Simulation summary

adsorbate-free Cu(111) against model SiOCH (methylated a-SiO2, 2.8 Si-bound CH3 and 1.4 OH per square nanometre), initial uptake of bis(ethylcyclopentadienyl)ruthenium after the inhibitor 3-hexyne (100 Pa; a layer with a one-molecule gap in each cell wherever it stays), precursor pressure at the surface 10 Pa by transition-state theory on rev-vdW-DF2//r²SCAN+rVV10 (no better than guessing on published processes) (remark: this method missed its lab check on sticking probabilities; first steps on ideal surfaces, not a film's selectivity; one patch of a glass that a learned potential made; the slab may have a lower form; this approach missed its lab check on selectivity; uptake on Cu(111) is rough; uptake on SiOCH may be too high) => log10 of the uptake rate on Cu(111) over that on SiOCH (250 °C) 5.7